DFT results

Formula  Space group  System  Functional  Remark  ΔE$_f$ [eV]
CuAlSnSe4  Imma  neutral Se vacancy (next to 2 Al, 1 Cu and 1 Sn), 28-atom cell, from the pure elements  r2SCAN+rVV10  -  2.40
Ag2 Ca3 P4 Zn2  P$\bar{3}$m1  neutral antisite Ag on the P sublattice (3-fold site), 33-atom simulation cell, with respect to the elemental phases  LDA  doubtful: it includes the strain energy of another functional's geometry  3.00
Mo1 P3 Ta1 W1  Pmm2  neutral P vacancy (site 6 of 6), 48-atom simulation cell, with respect to the elemental phases  r2SCAN  -  3.69
As1 La4 S2 Sn1  P2/m  neutral La vacancy (next to 1 As, 3 S and 2 Sn), 32-atom simulation cell, with respect to the elemental phases  vdW-DF3-opt1  doubtful: it includes the strain energy of another functional's geometry  3.98
As3 Ca2 Zn2  P$\bar{1}$  neutral Ca vacancy (6-fold site), 28-atom simulation cell, with respect to the elemental phases  HSE06  doubtful: it includes the strain energy of another functional's geometry  3.99
N1 Ti3 Zn2  P4$_1$32  neutral Ti vacancy, 24-atom simulation cell, with respect to the elemental phases  rev-vdW-DF2  doubtful: it includes the strain energy of another functional's geometry  2.64
Ag2 Cd1 S2 Se2 Sn1  C2  neutral antisite S on the Sn sublattice, 32-atom simulation cell, with respect to the elemental phases  PBEsol  -  2.95
Hg2 S1 Te5 Zn4  Cm  neutral Zn vacancy (site 4 of 4), 36-atom simulation cell, with respect to the elemental phases  PBEsol  -  2.33
Mo1 S3 Te1 V1  P$\bar{6}$m2  neutral S vacancy (site 3 of 3), 36-atom simulation cell, with respect to the elemental phases  r2SCAN  doubtful: it includes the strain energy of another functional's geometry  1.26
Pt4 Sc2 Si3 Zn1  P$\bar{4}$m2  neutral antisite Si on the Pt sublattice (site 2 of 3), 30-atom simulation cell, with respect to the elemental phases  PBEsol  -  1.45
Al1 Pt1 Y2  P4/mmm  neutral antisite Pt on the Al sublattice, 32-atom simulation cell, with respect to the elemental phases  PBEsol  -  -1.18
Sr2Cu4GaSn3  P-4m2  neutral Sn vacancy (4-fold site), 30-atom cell, from the pure elements  PBEsol  doubtful  1.86
C5 Nb1 Ta2 V2  R3m  neutral antisite Nb on the Ta sublattice (site 2 of 2), 40-atom simulation cell, with respect to the elemental phases  PET-OMAD-S (machine-learned potential)  -  0.11
TaRu3B  Pm-3m  neutral Ru interstitial, 40-atom cell, from the pure elements  r2SCAN  doubtful  3.95
As2 La2 Pd1  P6$_3$/mmc  neutral interstitial La, 30-atom simulation cell, with respect to the elemental phases  MACE-MPA-0 (machine-learned potential)  -  1.89
Al3 C3 Lu1  P6$_3$/mmc  neutral Lu vacancy, 56-atom simulation cell, with respect to the elemental phases  PET-OMat-S (machine-learned potential)  -  5.87
Ga4Al4TeSe7  P3m1  neutral Ga vacancy (site 4 of 4), 48-atom cell, from the pure elements  MACE-MPA-0 (machine-learned potential)  doubtful: it includes the strain energy of another functional's geometry  1.19
ordered In$_{0.5}$Al$_{0.5}$P$_{0.5}$Sb$_{0.5}$  Cm  neutral P vacancy (site 1 of 4), 32-atom simulation cell, with respect to the elemental phases  r2SCAN  -  2.57
Hf4 In1 N3  P6$_3$/mmc  neutral H interstitial defect, 48-atom simulation cell, with respect to the elemental phases  OFR2  doubtful: it includes the strain energy of another functional's geometry  0.11
Co8 Ga1 Mn4 Si3  R$\bar{3}$m  neutral Co vacancy (site 3 of 4), 48-atom simulation cell, with respect to the elemental phases  MACE-MPA-0 (machine-learned potential)  -  0.78
Al5 Pd1 Y1  P4/mmm  neutral N interstitial defect, 28-atom simulation cell, with respect to the elemental phases  HSE06  doubtful: it includes the strain energy of another functional's geometry  -0.69
ordered Cd$_{0.125}$Zn$_{0.875}$S$_{0.875}$Se$_{0.125}$  P3m1  neutral S vacancy (site 4 of 7), 48-atom simulation cell, with respect to the elemental phases  HSE06  -  4.14
Ta6VFe  I4/mmm  neutral Fe vacancy, 32-atom cell, from the pure elements  HSE06  doubtful: it includes the strain energy of another functional's geometry  2.43
Al1 Pd2 Y1  P6$_3$/mmc  neutral antisite Y on the Pd sublattice, 32-atom simulation cell, with respect to the elemental phases  LAK  doubtful: it includes the strain energy of another functional's geometry  3.16
Co1 Ge1 Te1  Pbca  neutral interstitial Ge, 24-atom simulation cell, with respect to the elemental phases  r2SCAN  -  3.70
V3 W1  Fm$\bar{3}$m  neutral vanadium vacancy (next to 8 V), supercell size: 32 atoms, chemical potential limit: W-rich  PET-OMat-S (machine-learned potential)  -  2.63
C1 N2 Ti2 V1  I4mm  neutral C vacancy, 30-atom simulation cell, with respect to the elemental phases  vdW-DF2  -  0.97
Al1 As6 Ga5  P31m  neutral Ga vacancy (site 1 of 2), 36-atom simulation cell, with respect to the elemental phases  r2SCAN  -  3.77
HfZr3P4  P3m1  neutral P vacancy (site 3 of 4), 32-atom cell, from the pure elements  HSE06  doubtful: it includes the strain energy of another functional's geometry  4.14
Ge1 Ni2 Sr1  P6$_3$/mmc  neutral antisite Ge on the Ni sublattice, 32-atom simulation cell, with respect to the elemental phases  r2SCAN  -  0.21
Au1 Cu6 Sn5  P$\bar{6}$m2  neutral Sn vacancy (site 3 of 3), 36-atom simulation cell, with respect to the elemental phases  HSE06  doubtful: it includes the strain energy of another functional's geometry  1.06
Hf10PtSb5  C2  neutral Hf vacancy (15-fold site), 32-atom cell, from the pure elements  BLYP  doubtful: it includes the strain energy of another functional's geometry  0.77